{"compound": "amorphous indium gallium zinc oxide with an atomic ratio of In:Ga:Zn = 1:4:1", "system": "Ga atom (bonded to 4 O; 3.33 Å from the defect) at an O vacancy (charge 0; the missing O was bonded to 3 Ga; nearest metals Ga at 1.4 Å, Ga at 1.7 Å, Ga at 2.0 Å, Ga at 3.3 Å and Ga at 3.7 Å)", "method": "r2SCAN", "remark": "such values missed their lab check; a learned potential made the glass; includes a lasting rearrangement of the glass", "⁷¹Ga NMR quadrupolar coupling parameter C_Q [MHz]": -16.9, "ηQ": 0.37}
{"compound": "amorphous GaZnO_x (Ga/Zn = 5/1)", "system": "Ga atom (bonded to 4 O; 3.37 Å from the defect) at an O vacancy (charge +2; the missing O was bonded to 3 Ga; nearest metals Ga at 2.0 Å, Ga at 2.1 Å, Ga at 2.7 Å, Ga at 2.7 Å and Zn at 3.2 Å)", "method": "LAK on r²SCAN geometries", "remark": "such values missed their lab check; a learned potential made the glass", "⁷¹Ga NMR quadrupolar coupling parameter C_Q [MHz]": 16.7}
{"compound": "amorphous In-Ga oxide (In:Ga = 1:2)", "system": "Ga atom (bonded to 4 O; 3.13 Å from the defect) at an O vacancy (charge +2; the missing O was bonded to 2 In and 1 Ga; nearest metals In at 1.6 Å, Ga at 2.6 Å, In at 2.6 Å, Ga at 3.1 Å and Ga at 3.6 Å)", "method": "LAK on r²SCAN geometries", "remark": "such values missed their lab check; a learned potential made the glass; includes a lasting rearrangement of the glass", "⁷¹Ga NMR quadrupolar coupling parameter C_Q [MHz]": 25.0}